Simulation summary

HSE06+SOC gives n-type carriers in Sr4Ta2O9 (space group P63/m, hexagonal) a (PF/τ)_max (300 K) of 3.2 ×10¹⁰ W/(m K² s), a (PF/τ)_max (600 K) of 6.4 ×10¹⁰ W/(m K² s) and a (PF/τ)_max (900 K) of 8.5 ×10¹⁰ W/(m K² s).

r²SCAN+U gives CaNiO3 (space group P63mc, hexagonal) (remark: has imaginary modes) a frequency of the most unstable phonon mode of -156 cm^-1 and a highest lattice vibrational frequency of 720 cm^-1.

r²SCAN+U and HSE06 gives Cu3Fe4V6O24 (space group P1, triclinic) a static dielectric constant ε_0 of 14.8.

r²SCAN+rVV10 gives Cs2CuNbSe4 (space group Fddd, orthorhombic) (for T = 300 K) a cutoff frequency for 50% of the phonon heat transport in 100 nm grains of 33 cm^-1 and a cutoff frequency for 90% of the phonon heat transport in 100 nm grains of 107 cm^-1.

r2SCAN meta-GGA predicts that AgZn2GaS4 (space group I-42m, tetragonal) has a wavenumber shift per unit pressure of the highest-lying mode of 6.9 cm-1/GPa, a mode Grüneisen parameter of the highest-frequency phonon of 1.43, a γ_min for phonon modes with ω ≥ 50 cm-1 of -1.3 and a bulk modulus (K) of 75 GPa.

r2SCAN meta-GGA gives Cu4HfSe4 (space group I-42m) a vibrational frequency with the highest IR intensity of 265 cm^-1, an integrated intensity of the strongest infrared absorption band of 243 km/mol, a total infrared absorption intensity of 483 km/mol and a maximum polar LO phonon wavenumber of 272 cm^-1.

r2SCAN meta-GGA predicts that rock salt CdS has a heat capacity per unit mass at constant volume and 298 K of 0.329 J g⁻¹ K⁻¹.

r2SCAN meta-GGA gives NaEuVO4 (space group Cmcm, orthorhombic) (remark: has imaginary modes; may be too low, without LO-TO splitting) a highest lattice vibrational frequency of 854 cm^-1.

r2SCAN meta-GGA gives Mg3CdO4 (space group Pmmm, orthorhombic) an electronic dielectric constant of 3.57, an ionic part of the relative permittivity of 12.6, a refractive index (RI) of 1.89, a birefringence of 0.049, a below-gap reflectance of 0.095 and an optical polarizability of 9.17 Å³ per formula unit.

r2SCAN meta-GGA predicts that Cu2Ge3O8 (space group C2/m, monoclinic) has an rms displacement u_rms of Cu along [100] at T = 298 K of 0.067 angstrom, a root mean square displacement (RMSD) of Cu along the crystallographic b axis at 298 K of 0.066 angstrom, a square root of the c-axis mean-square displacement (MSD) of Cu at 298 K of 0.082 angstrom, an rms displacement u_rms of Ge along [100] at T = 298 K of 0.067 angstrom, a root mean square displacement (RMSD) of Ge along the crystallographic b axis at 298 K of 0.053 angstrom and a square root of the c-axis mean-square displacement (MSD) of Ge at 298 K of 0.056 angstrom.

HSE06+SOC predicts that n-type carriers in zinc blende CdTe (space group F-43m, cubic) has a 300 K Seebeck coefficient when doped to 1e+18 carriers per cubic centimeter of -203 μV K⁻¹ and a 300 K Seebeck coefficient when doped to 1e+19 carriers per cubic centimeter of -66 μV K⁻¹.

r²SCAN+U gives ErCrTeO6 (space group P-31c, trigonal) (for T = 300 K) a lattice component of thermal conductivity (κ_l) of 13 W/(m·K), an isotopically pure lattice thermal conductivity of 13 W/(m·K), a lattice thermal conductivity of a polycrystal with 100 nm grains of 7.5 W/(m·K), a lattice thermal diffusivity α_L of 5.0 mm²/s, a volumetric heat capacity at constant volume of 2.50 MJ/(m³ K) and a specific-heat-weighted anharmonic phonon linewidth in percent of frequency of 0.75.

r²SCAN+U gives inverse spinel NiGa2O4 (space group P4122, tetragonal) a Δa/a (%) per 1% ΔV/V of 0.33 and an axial strain ε_c (%) at a volume strain of 1% of 0.33.

DFT (PBEsol) predicts that Mn6AlGe (space group P4/mmm) has a current-weighted electron mean free path at 300 K of 1.8 nm and a net majority-spin polarisation of the electric current of 21 %.

r2SCAN meta-GGA predicts that TlCr3S5 (space group C2/m, monoclinic) has a vibrational free energy at 50 K of 41 meV atom⁻¹, a vibrational free energy at 100 K of 38 meV atom⁻¹, a vibrational free energy at 200 K of 22 meV atom⁻¹, a vibrational free energy at 298 K of -3 meV atom⁻¹, a vibrational free energy at 600 K of -121 meV atom⁻¹ and a vibrational free energy at 1000 K of -336 meV atom⁻¹.

HSE06+SOC gives BaAu2 (space group P6/mmm, hexagonal) an intrinsic a-axis thermopower at 300 K of -6 μV K⁻¹, an intrinsic a-axis thermopower at 600 K of -11 μV K⁻¹, an intrinsic a-axis thermopower at 900 K of -16 μV K⁻¹, a Seebeck coefficient along c at zero doping and T = 300 K of -7 μV K⁻¹, a Seebeck coefficient along c at zero doping and T = 600 K of -12 μV K⁻¹ and a Seebeck coefficient along c at zero doping and T = 900 K of -17 μV K⁻¹.

r²SCAN+SOC predicts that HgZnSe2 (space group Pna21) (remark: The undoped crystal's own electrons and holes change the coefficient by 10 μV/K or more up to 10¹⁸ per cm³ at 600 K and up to 10¹⁹ at 900 K, and the second set's often at heavier doping and lower temperature too. Those values, of which some even have their sign reversed, hang on the gap, and on giving electrons and holes the same relaxation time. r2SCAN usually makes a gap too narrow. HSE06 gives these bands a gap of 0.96 eV) has a Seebeck coefficient α at 300 K without doping of -656 μV K⁻¹, a Seebeck coefficient α at 600 K without doping of -333 μV K⁻¹ and a Seebeck coefficient α at 900 K without doping of -224 μV K⁻¹.

r2SCAN meta-GGA predicts that InCr3S5 (space group C2/m, monoclinic) (remark: has imaginary modes; without LO-TO splitting) has a maximum zone-center phonon frequency (no LO-TO splitting) of 376 cm^-1.

r²SCAN+U predicts that mullite-type NdMn2O5 has an rms displacement u_rms of O along [100] at T = 298 K of 0.078 angstrom, a root mean square displacement (RMSD) of O along the crystallographic b axis at 298 K of 0.070 angstrom and a square root of the c-axis mean-square displacement (MSD) of O at 298 K of 0.066 angstrom.

r²SCAN+U predicts that SrMo3(BO3)4 (space group P1, triclinic) has a Sr-projected mean phonon frequency of 136 cm^-1, a Mo-projected mean phonon frequency of 231 cm^-1, a B-projected mean phonon frequency of 888 cm^-1 and an O-projected mean phonon frequency of 503 cm^-1.

r²SCAN+U gives Na4FePtO6 (space group C2, monoclinic) (for T = 600 K) a cutoff frequency for 50% of the phonon heat transport in 100 nm grains of 83 cm^-1 and a cutoff frequency for 90% of the phonon heat transport in 100 nm grains of 226 cm^-1.

r2SCAN meta-GGA gives Ag2P2O7 (space group C2/c) a highest lattice vibrational frequency of 1169 cm^-1, a highest zone-centre LO frequency of 1169 cm^-1, an average phonon frequency ⟨ω⟩ of 454 cm^-1, a Debye temperature θ_D from the average phonon frequency of 871 K, a largest gap in the phonon spectrum of 140 cm^-1 and a zero-point energy of 84.5 meV atom⁻¹.

r²SCAN+rVV10 predicts that NaMn(SCN)3·3H2O (space group P-3, trigonal) has a S-projected mean phonon frequency of 241 cm^-1.

HSE06+SOC predicts that holes in NaCdVO4 (space group Cmcm, orthorhombic) has a 900 K Seebeck coefficient when doped to 1e+18 carriers per cubic centimeter of 784 μV K⁻¹, a 900 K Seebeck coefficient when doped to 1e+19 carriers per cubic centimeter of 586 μV K⁻¹, a 900 K Seebeck coefficient when doped to 1e+20 carriers per cubic centimeter of 390 μV K⁻¹ and a 900 K Seebeck coefficient when doped to 1e+21 carriers per cubic centimeter of 211 μV K⁻¹.

HSE06 hybrid DFT gives AgAlGeO4 (space group I-4, tetragonal) an electronic dielectric constant of 2.89, a refractive index (RI) of 1.70, a birefringence of 0.002, a below-gap reflectance of 0.067 and an optical polarizability of 9.22 Å³ per formula unit.

r2SCAN meta-GGA gives Sr6YGa(BO3)6 (space group R-3, rhombohedral) an E_form of -3.05 eV per atom.

r2SCAN meta-GGA predicts that Ga2GeO4 (space group Ama2, orthorhombic) (for T = 300 K) has a third-order force as a percentage of the second-order force for classical thermal displacements of 17, a four-phonon scattering as a percentage of all scattering of heat-carrying phonons of 29 and a percentage of κ_lat carried by phonon coherences of 6.

r²SCAN+rVV10 predicts that W2MoSe4S2 (space group P3m1) has an energy above hull (E_hull) of 21 meV atom⁻¹, an atomization energy per atom of 5.16 eV per atom, a ρ_calc of 7.64 g/cc and an energy of formation including the spin-orbit interaction of -0.724 eV per atom.

r2SCAN meta-GGA gives YCo3Ga2 (space group P6/mmm, hexagonal) a √⟨u²⟩ per Cartesian component for Y at 0 K of 0.041 angstrom, a √⟨u²⟩ per Cartesian component for Co at 0 K of 0.042 angstrom and a √⟨u²⟩ per Cartesian component for Ga at 0 K of 0.041 angstrom.

HSE06+SOC predicts that n-type carriers in Te2SeO7 (space group Pmn21, orthorhombic) has a 300 K Seebeck coefficient when doped to 1e+18 carriers per cubic centimeter of -649 μV K⁻¹, a 300 K Seebeck coefficient when doped to 1e+19 carriers per cubic centimeter of -451 μV K⁻¹, a 300 K Seebeck coefficient when doped to 1e+20 carriers per cubic centimeter of -260 μV K⁻¹ and a 300 K Seebeck coefficient when doped to 1e+21 carriers per cubic centimeter of -97 μV K⁻¹.

r²SCAN+U+rVV10 and HSE06 predicts that Tl2MnF5·H2O (space group Cmcm, orthorhombic) has a static dielectric constant ε_0 of 13.0.

HSE06+SOC predicts that electrons in WMoSeS3 (space group P3m1) has a 900 K Seebeck coefficient when doped to 1e+18 carriers per cubic centimeter of -574 μV K⁻¹, a 900 K Seebeck coefficient when doped to 1e+19 carriers per cubic centimeter of -390 μV K⁻¹, a 900 K Seebeck coefficient when doped to 1e+20 carriers per cubic centimeter of -204 μV K⁻¹ and a 900 K Seebeck coefficient when doped to 1e+21 carriers per cubic centimeter of -113 μV K⁻¹.